Relaxed structures from a DFT study of CH3CHOH adsorbed on Rh(111) precovered with 3.0 PF3 per nm²

They can include metastable forms and reference structures, such as a clean host or a free molecule. Learned potentials proposed many of the starting structures, and made any amorphous part.

A slab (C2F9H5OP3Rh64), relaxed in rev-vdW-DF2 with the first 32 atoms held:
84
Lattice="10.7803 0 0 -5.3901 9.336 0 0 0 25" pbc="T T F"
Rh 0 1.556 6
Rh 2.695 1.556 6
Rh 5.39 1.556 6
Rh 8.085 1.556 6
Rh -1.347 3.89 6
Rh 1.347 3.89 6
Rh 4.043 3.89 6
Rh 6.738 3.89 6
Rh -2.695 6.224 6
Rh 0 6.224 6
Rh 2.695 6.224 6
Rh 5.39 6.224 6
Rh -4.043 8.558 6
Rh -1.348 8.558 6
Rh 1.348 8.558 6
Rh 4.043 8.558 6
Rh 1.347 0.778 8.2
Rh 4.043 0.778 8.2
Rh 6.738 0.778 8.2
Rh 9.433 0.778 8.2
Rh 0 3.112 8.2
Rh 2.695 3.112 8.2
Rh 5.39 3.112 8.2
Rh 8.085 3.112 8.2
Rh -1.347 5.446 8.2
Rh 1.347 5.446 8.2
Rh 4.043 5.446 8.2
Rh 6.738 5.446 8.2
Rh -2.695 7.78 8.2
Rh 0 7.78 8.2
Rh 2.695 7.78 8.2
Rh 5.39 7.78 8.2
Rh 2.687 0.003 10.377
Rh 8.078 0 10.379
Rh 10.771 0 10.381
Rh 1.34 2.34 10.379
Rh 4.037 2.335 10.352
Rh 6.732 2.336 10.368
Rh 9.428 2.336 10.359
Rh -0.005 4.674 10.381
Rh 2.683 4.674 10.377
Rh 5.382 4.668 10.372
Rh 8.076 4.669 10.367
Rh -1.347 7.01 10.37
Rh 1.35 7.006 10.356
Rh 4.052 6.998 10.416
Rh 6.728 7.002 10.368
Rh -0.006 9.335 10.379
Rh -0.017 1.566 12.522
Rh 2.687 1.566 12.524
Rh 5.383 1.581 12.521
Rh 8.061 1.592 12.525
Rh -1.372 3.893 12.527
Rh 4.025 3.881 12.505
Rh -2.683 6.23 12.498
Rh -0.008 6.239 12.523
Rh 2.667 6.234 12.527
Rh -4.049 8.573 12.519
Rh 1.338 8.569 12.529
Rh 5.399 6.213 12.59
Rh 1.331 3.898 12.711
Rh 6.724 3.914 12.672
Rh -1.353 8.572 12.712
Rh 4.026 8.578 12.714
C 6.336 4.354 14.669
O 5.811 5.714 14.742
P 1.339 3.883 14.842
P -1.411 8.575 14.838
P 3.956 8.63 14.842
H 5.48 3.717 14.946
H 6.545 6.319 14.987
H -2.406 4.795 15.295
F 3.581 0.548 15.631
F 8.745 0.544 15.607
F 0.798 2.619 15.624
H 7.843 3.119 15.573
F 2.701 4.041 15.631
C 7.516 4.168 15.591
F 0.518 4.974 15.642
F 3.166 7.515 15.633
F -2.399 7.586 15.613
F -0.115 8.225 15.672
F 5.31 8.535 15.663
H 7.234 4.425 16.629

A slab (C2F9H5OP3Rh64), relaxed in rev-vdW-DF2 with the first 32 atoms held:
84
Lattice="10.7803 0 0 -5.3901 9.336 0 0 0 25" pbc="T T F"
Rh 0 1.556 6
Rh 2.695 1.556 6
Rh 5.39 1.556 6
Rh 8.085 1.556 6
Rh -1.347 3.89 6
Rh 1.347 3.89 6
Rh 4.043 3.89 6
Rh 6.738 3.89 6
Rh -2.695 6.224 6
Rh 0 6.224 6
Rh 2.695 6.224 6
Rh 5.39 6.224 6
Rh -4.043 8.558 6
Rh -1.348 8.558 6
Rh 1.348 8.558 6
Rh 4.043 8.558 6
Rh 1.347 0.778 8.2
Rh 4.043 0.778 8.2
Rh 6.738 0.778 8.2
Rh 9.433 0.778 8.2
Rh 0 3.112 8.2
Rh 2.695 3.112 8.2
Rh 5.39 3.112 8.2
Rh 8.085 3.112 8.2
Rh -1.347 5.446 8.2
Rh 1.347 5.446 8.2
Rh 4.043 5.446 8.2
Rh 6.738 5.446 8.2
Rh -2.695 7.78 8.2
Rh 0 7.78 8.2
Rh 2.695 7.78 8.2
Rh 5.39 7.78 8.2
Rh 8.084 4.666 10.348
Rh 2.681 0 10.411
Rh 5.382 0.006 10.354
Rh 8.082 0.007 10.378
Rh 1.343 2.335 10.383
Rh 4.039 2.333 10.374
Rh 6.729 2.335 10.375
Rh 9.43 2.331 10.379
Rh -0.001 4.674 10.379
Rh 2.692 4.672 10.36
Rh 5.387 4.671 10.369
Rh -1.349 7.012 10.373
Rh 1.339 7.006 10.382
Rh 4.042 7.006 10.375
Rh 6.737 7.001 10.365
Rh -5.384 9.334 10.376
Rh -0.016 1.57 12.527
Rh 5.379 1.565 12.527
Rh -1.358 3.898 12.516
Rh 1.345 3.9 12.527
Rh 4.04 3.925 12.522
Rh 6.721 3.915 12.52
Rh -2.694 6.204 12.497
Rh 2.698 6.226 12.527
Rh -1.342 8.568 12.526
Rh 1.333 8.573 12.52
Rh 4.013 8.565 12.516
Rh -4.067 8.538 12.588
Rh 2.692 1.574 12.708
Rh 8.069 1.573 12.713
Rh -0.004 6.232 12.713
Rh 5.394 6.244 12.669
C 5.714 6.68 14.675
O -4.308 7.936 14.738
P 2.732 1.68 14.835
P 8.006 1.669 14.842
P -0.11 6.25 14.836
H -3.385 7.731 14.998
H 6.362 5.873 15.054
H 3.824 7.661 15.115
H 3.865 5.908 15.454
C 4.453 6.837 15.489
F 6.757 1.091 15.622
F 1.397 1.905 15.645
F 3.605 2.77 15.58
F 8.065 3.07 15.579
F -1.484 6.607 15.574
F 3.252 0.424 15.659
F 9.125 0.951 15.695
F 0.201 4.941 15.665
F 0.803 7.235 15.672
H 4.706 7.058 16.542

A slab (C2F9H5OP3Rh64), relaxed in rev-vdW-DF2 with the first 32 atoms held:
84
Lattice="10.7803 0 0 -5.3901 9.336 0 0 0 25" pbc="T T F"
Rh 0 1.556 6
Rh 2.695 1.556 6
Rh 5.39 1.556 6
Rh 8.085 1.556 6
Rh -1.347 3.89 6
Rh 1.347 3.89 6
Rh 4.043 3.89 6
Rh 6.738 3.89 6
Rh -2.695 6.224 6
Rh 0 6.224 6
Rh 2.695 6.224 6
Rh 5.39 6.224 6
Rh -4.043 8.558 6
Rh -1.348 8.558 6
Rh 1.348 8.558 6
Rh 4.043 8.558 6
Rh 1.347 0.778 8.2
Rh 4.043 0.778 8.2
Rh 6.738 0.778 8.2
Rh 9.433 0.778 8.2
Rh 0 3.112 8.2
Rh 2.695 3.112 8.2
Rh 5.39 3.112 8.2
Rh 8.085 3.112 8.2
Rh -1.347 5.446 8.2
Rh 1.347 5.446 8.2
Rh 4.043 5.446 8.2
Rh 6.738 5.446 8.2
Rh -2.695 7.78 8.2
Rh 0 7.78 8.2
Rh 2.695 7.78 8.2
Rh 5.39 7.78 8.2
Rh -0.003 0.006 10.382
Rh 5.38 0.008 10.383
Rh 8.08 0.003 10.355
Rh 1.341 2.329 10.366
Rh 4.033 2.335 10.377
Rh 6.729 2.337 10.38
Rh 9.427 2.339 10.377
Rh -2.699 4.675 10.38
Rh -0.005 4.678 10.368
Rh 2.689 4.674 10.366
Rh 5.386 4.67 10.358
Rh -4.047 7.008 10.379
Rh -1.339 6.996 10.418
Rh 1.342 7.011 10.371
Rh 4.036 7.004 10.37
Rh -2.697 9.33 10.356
Rh 2.678 1.553 12.522
Rh 8.074 1.558 12.523
Rh -1.363 3.888 12.519
Rh 1.349 3.873 12.493
Rh 4.03 3.909 12.524
Rh 6.721 3.899 12.522
Rh 5.349 6.225 12.524
Rh -4.056 8.56 12.529
Rh -1.37 8.576 12.528
Rh 1.346 8.576 12.512
Rh 4.019 8.55 12.52
Rh 0.018 6.225 12.595
Rh -0.013 1.553 12.713
Rh 5.374 1.567 12.711
Rh -2.72 6.226 12.714
Rh 2.67 6.218 12.667
O 0.657 6.111 14.737
C 2.124 6.142 14.673
P 0.006 1.656 14.836
P 5.316 1.666 14.84
P -2.834 6.241 14.84
H 0.373 5.21 15.002
H 2.499 5.175 15.047
H 2.226 8.267 15.122
C 2.619 7.307 15.493
H 3.718 7.346 15.462
F 4.055 2.281 15.577
F 6.419 2.485 15.622
F 0.405 3.019 15.575
F 6.563 6.056 15.587
F -2.338 7.503 15.65
F 5.411 0.337 15.69
F 0.961 0.716 15.672
F 9.467 1.383 15.664
F -2.024 5.15 15.663
H 2.299 7.195 16.545

A slab (C2F9H5OP3Rh64), relaxed in rev-vdW-DF2 with the first 32 atoms held:
84
Lattice="10.7803 0 0 -5.3901 9.336 0 0 0 25" pbc="T T F"
Rh 0 1.556 6
Rh 2.695 1.556 6
Rh 5.39 1.556 6
Rh 8.085 1.556 6
Rh -1.347 3.89 6
Rh 1.347 3.89 6
Rh 4.043 3.89 6
Rh 6.738 3.89 6
Rh -2.695 6.224 6
Rh 0 6.224 6
Rh 2.695 6.224 6
Rh 5.39 6.224 6
Rh -4.043 8.558 6
Rh -1.348 8.558 6
Rh 1.348 8.558 6
Rh 4.043 8.558 6
Rh 1.347 0.778 8.2
Rh 4.043 0.778 8.2
Rh 6.738 0.778 8.2
Rh 9.433 0.778 8.2
Rh 0 3.112 8.2
Rh 2.695 3.112 8.2
Rh 5.39 3.112 8.2
Rh 8.085 3.112 8.2
Rh -1.347 5.446 8.2
Rh 1.347 5.446 8.2
Rh 4.043 5.446 8.2
Rh 6.738 5.446 8.2
Rh -2.695 7.78 8.2
Rh 0 7.78 8.2
Rh 2.695 7.78 8.2
Rh 5.39 7.78 8.2
Rh 0.003 0.014 10.369
Rh 2.685 0.012 10.381
Rh 5.389 0.006 10.353
Rh 8.087 0.01 10.368
Rh -1.348 2.339 10.373
Rh 1.332 2.329 10.433
Rh 4.032 2.343 10.379
Rh 6.733 2.34 10.368
Rh -2.694 4.67 10.354
Rh 0.001 4.662 10.375
Rh 2.684 4.659 10.366
Rh 5.38 4.675 10.386
Rh -1.355 7.009 10.358
Rh 1.352 6.999 10.362
Rh 4.04 6.998 10.371
Rh 6.731 7.008 10.375
Rh 5.413 1.557 12.521
Rh -1.389 3.913 12.541
Rh 4.039 3.895 12.529
Rh 6.745 3.882 12.52
Rh -2.691 6.233 12.511
Rh 2.702 6.239 12.516
Rh -1.334 8.54 12.516
Rh 4.029 8.543 12.495
Rh -4.041 8.559 12.521
Rh 1.333 8.568 12.52
Rh -0.043 1.539 12.591
Rh 1.334 3.923 12.646
Rh -0.001 6.252 12.607
Rh 2.715 1.552 12.719
Rh 8.082 1.554 12.655
Rh 5.396 6.222 12.712
P 0.5 5.017 14.509
O -0.714 1.408 14.702
C 8.619 1.41 14.662
P 3.03 1.472 14.836
P 5.448 6.359 14.842
H 8.316 0.387 14.94
H -0.38 2.246 15.104
H 8.279 3.482 15.254
F 1.635 5.769 15.345
F 4.175 0.563 15.447
F -0.748 5.577 15.369
F 0.534 3.68 15.508
H 6.925 2.368 15.569
C 8.021 2.457 15.568
F 3.392 2.789 15.627
F 6.746 6.897 15.563
F 4.401 7.262 15.605
F 5.266 5.05 15.704
F 1.869 0.968 15.777
H 8.379 2.311 16.605
